Simulation summary

r²SCAN predicts that V2Mo2C3 (C2/m) has a formation energy of -0.31 eV/atom.